chalcopyrite copper gallium disulfide, C_S, on 1 of 16 sublattice sites by Hartree-Fock → total spin magnetic moment of the cell 0.000 μB, largest on-site spin moment 0.660 μB
hcp Co [P63/mmc], Be substituting for Co, 1 in 36 by r2SCAN (remark: doubtful) → total spin magnetic moment of the cell 60.3 μB
RbK2LaI6 [R3], neutral K vacancy (site 2 of 2), 30-atom cell by r2SCAN → total spin magnetic moment of the cell 1 μB, largest on-site spin moment 0.120 μB
MgZn2O3 [I-4m2], neutral Mg vacancy, 30-atom cell by r2SCAN → total spin magnetic moment of the cell 2 μB, largest on-site spin moment 0.267 μB
In3Al2As2Sb3 [R3m], Sn_Sb (site 1 of 3), x_Sn = 11.1% by LDA (remark: doubtful) → total spin magnetic moment of the cell 0.015 μB, largest on-site spin moment 0.003 μB
K2AgAs [Cmcm], Mn_Ag, x_Mn = 12.5% by PBEsol → total spin magnetic moment of the cell 3.999 μB, largest on-site spin moment 3.685 μB
In8N3P2As3 [Pm], neutral V_P (site 2 of 2), simulation box of 32 atoms by r²SCAN+D3(BJ)-ATM (remark: doubtful: the moment doesn't fit the electron count, so bands are partly filled on this k-mesh) → total spin magnetic moment of the cell 0.616 μB, largest on-site spin moment 0.036 μB
CaTlI3, Pb_Tl in a sheet, on 1 of 6 sublattice sites by LDA → total spin magnetic moment of the cell 1 μB, largest on-site spin moment 0.779 μB
Mg3CdZn2O6 [C222], neutral F_i, simulation box of 24 atoms by mTASK → total spin magnetic moment of the cell 1 μB, largest on-site spin moment 0.245 μB
MgZn2CrN4 [Pmn21], Ga_Zn, on 1 of 8 sublattice sites by r2SCAN → total spin magnetic moment of the cell 1 μB, largest on-site spin moment 0.660 μB
indium disilicate [C2/m], Mn_In, on 1 of 6 sublattice sites by AK13 → total spin magnetic moment of the cell 4 μB, largest on-site spin moment 3.864 μB
Hf2Zr2VS10 [C2/m], neutral S interstitial, 30-atom cell by HSEsol → total spin magnetic moment of the cell 2 μB, largest on-site spin moment 1.633 μB
Mg2BeCd3Te6 [P3m1], Sb_Te (site 3 of 6), x_Sb = 16.7% by WC (remark: doubtful) → total spin magnetic moment of the cell 0.042 μB, largest on-site spin moment 0.014 μB
GeSi5C5Sn [P3], vanadium substituting for Si (site 1 of 3), on 1 of 15 sublattice sites by PBEsol → total spin magnetic moment of the cell 1 μB, largest on-site spin moment 0.759 μB
YGaAl2N4 [Pm], Pb_Ga, on 1 of 4 sublattice sites by r2SCAN → total spin magnetic moment of the cell 1 μB, largest on-site spin moment 0.212 μB
low-cristobalite aluminum orthophosphate [C2221], Zn_Al, on 1 of 4 sublattice sites by PBEsol → total spin magnetic moment of the cell 1 μB, largest on-site spin moment 0.117 μB
Al3NP2 [Imm2], Ge_N, on 1 of 9 sublattice sites by OFR2 → total spin magnetic moment of the cell 0.919 μB, largest on-site spin moment 0.221 μB
NbTe2, Fe substituting for Nb in a sheet, 1 in 12 by r²SCAN+rVV10 (remark: doubtful: the moment doesn't fit the electron count, so bands are partly filled on this k-mesh) → total spin magnetic moment of the cell 8.808 μB, largest on-site spin moment 2.432 μB
MgAl2Se4 [I-4], neutral V_Mg, simulation box of 35 atoms by PBEsol → total spin magnetic moment of the cell 2 μB, largest on-site spin moment 0.233 μB
Mg2PN3 [Cmc21], Ni_P, on 1 of 6 sublattice sites by r2SCAN → total spin magnetic moment of the cell 1 μB, largest on-site spin moment 0.552 μB
Ta3Nb4Fe [P4/mmm], neutral V_Fe, simulation box of 32 atoms by r²SCAN+rVV10 (remark: doubtful) → total spin magnetic moment of the cell 2.275 μB
yttrium orthovanadate [I41/amd], Pt_Y, on 1 of 6 sublattice sites by r²SCAN+rVV10 → total spin magnetic moment of the cell 1 μB, largest on-site spin moment 0.481 μB
NaGaAs [C2/m], neutral Ga_As, simulation box of 36 atoms by SCAN+rVV10 (remark: doubtful) → total spin magnetic moment of the cell 0.489 μB, largest on-site spin moment 0.058 μB
KAgCO3 [Ibca], F substituting for O (4-fold site), 1 in 12 by r²SCAN+D3(BJ)-ATM → total spin magnetic moment of the cell 1 μB, largest on-site spin moment 0.078 μB
TlMnAlF6 [P312], S_F, on 1 of 18 sublattice sites by r2SCAN → total spin magnetic moment of the cell 14 μB, largest on-site spin moment 4.427 μB
NaRaIrH6 [F-43m], neutral O_i, simulation box of 36 atoms by r²SCAN+rVV10 → total spin magnetic moment of the cell 2 μB, largest on-site spin moment 1.368 μB
In2Al4As5Sb [P3m1], Ge_Al (site 2 of 4), on 1 of 16 sublattice sites by r2SCAN (remark: doubtful: the moment doesn't fit the electron count, so bands are partly filled on this k-mesh) → total spin magnetic moment of the cell 0.556 μB, largest on-site spin moment 0.098 μB
Mg2Cd3SSe4 [Cm], neutral V_Mg (next to 3 S and 1 Se), simulation box of 30 atoms by PBEsol (remark: doubtful: the moment doesn't fit the electron count, so bands are partly filled on this k-mesh) → total spin magnetic moment of the cell 1.555 μB, largest on-site spin moment 0.196 μB
Hg2Zn2S3Se [Pm], neutral V_Zn (next to 3 S and 1 Se), simulation box of 32 atoms by r²SCAN+D3(BJ)-ATM (remark: doubtful) → total spin magnetic moment of the cell 0.146 μB, largest on-site spin moment 0.055 μB
Ca3BPO3 [P63/mmc], Ge_B, on 1 of 6 sublattice sites by AM05 → total spin magnetic moment of the cell 1 μB, largest on-site spin moment 0.256 μB
nickel aluminum oxide [I41/amd], Be_Ni, on 1 of 4 sublattice sites by HSE06 → total spin magnetic moment of the cell 6 μB, largest on-site spin moment 1.755 μB
Cu3Nb2O8 [P-1], Lu_Nb, on 1 of 4 sublattice sites by TASK (remark: not the ground state) → total spin magnetic moment of the cell 3.992 μB, largest on-site spin moment 0.667 μB